Simulation summary

With PBE, we obtain for GaBSb2 (P3m1) a calculated band gap of 0.00 eV.
With EAM (force field), we obtain for W14TaMo (I-42m) a Voigt–Reuss–Hill shear modulus of 130.2 GPa, a VRH-averaged elastic modulus E of 335.5 GPa, a maximum phonon frequency at Γ (simulation cell) of 305.9 cm^-1, a formation energy referenced to the P-4m2 phases of W7Mo and W7Ta of -0.214 meV/atom and a Voigt-Reuss-Hill Poisson ratio ν_VRH of 0.288.
Calculations on the (11-20) HgCd2S2Se surface (P3m1) (6.3 Å film) with PBE+D3(BJ) yield a calculated minimum vertical band gap of 1.352 eV.
With PET-OMat-S (machine-learned potential), we obtain for the (11-20) LaRu3SiSb surface (P-6m2) (8.6 Å film) a specific surface energy of 1.41 J/m².
With LDA, we obtain for a Ga atom occupying a Si lattice site (Ga_{Si}) in willemite-II Si3N4 (1 in 12) a net μ_spin per cell of 1 μB and a largest atomic spin magnetic moment of 0.107 μB.
Calculations on Ti3Ta3Ru4Cu2 (P-3m1) with PBEsol (remark: doubtful: it includes the strain energy of another functional's geometry) yield a formation energy per atom of -0.36 eV per atom.
With PET-MAD-S 1.6 (machine-learned potential), we obtain for Mg3ZnSi4N8 (P1) a bulk modulus B_0 of 177 GPa.
Calculations on Cd substituting for Pb in Ga4PbSi (R3m) (1 in 4) with WC (remark: doubtful: it includes the strain energy of another functional's geometry) yield a ΔE_sub of -0.02 eV.
Calculations on a sheet of ZrTiS6 with PBEsol yield a hole conductivity effective mass (directional harmonic mean) of 0.425 m_0, a mean in-plane stiffness (2D Young's modulus) of 87.96 N/m and an alloy formation energy referenced to the corresponding TiS3 and ZrS3 sheets of 16.99 meV/atom.
With PET-OMAD-S (machine-learned potential), we obtain for the (0001) NaMo3Se3 surface (P63/m) (6.8 Å film) a specific surface energy of 1.06 J/m².
Calculations on the (010) MgCdZn2O4 surface (Cm) (8.3 Å film) with MACE-MPA-0 (machine-learned potential) yield a specific surface energy of 0.86 J/m².
Calculations on an isolated sheet of InSbSeTe2 (R3m) (1 layer) with PBE+D3(BJ) yield an avg. NN distance r_NN of 2.929 Å, a vertical distance between the top and bottom atoms of 6.823 Å and a lattice constant a of 4.170 Å.